[HSE06] Mg₂CdZnTe₄ (Amm2): calculated widest gap in the density of states around EF = 2.264 eV, calculated electronic gap between occupied and empty levels = 2.264 eV
[HLE17] TaNbVN₃ (P3m1): density of electronic states g(E) within roughly 0.4 eV on either side of the Fermi level = 0.216 states/eV per atom
[r²SCAN] Cd₃In₂O₆ (R3m), Pb substituting for In (5-fold site), 1/6 substitution: lattice parameter along the a axis = 3.575 Å, cell parameter along the c axis = 45.31 Å, mean distance between the dopant and its 5 nearest neighbours = 2.143 Å, volumetric strain based on volume per atom = 1.517 %
[HSE06] Pb4SnS5 (I4/m), (100) surface, 13.9 Å film: electron affinity (EA) = 3.8 eV
[r²SCAN+rVV10] W₂Se₃Te (P6̄m2), neutral W-site vacancy (site 3 of 3), 36-atom supercell: mean outward displacement of first-shell atoms from the defect site = 0.051 Å, largest atomic shift in the host crystal = 0.087 Å
[PBEsol] Pt₅AlSn (P4/mmm), neutral native Pt interstitial, 28-atom supercell: density of electronic states g(E) within roughly 0.4 eV on either side of the Fermi level = 0.443 states/eV per atom
[HISS] NbCoP (P6̄2m), (101̄0) surface, film 10.4 angstroms in thickness (remark: doubtful: it includes the strain energy of another functional's geometry): surface energy γ = 3.0 J/m²
[PBEsol] YbH2O2Cl (P21/m), F substituting for Cl, 1 in 4: substitution energy = -1.7 eV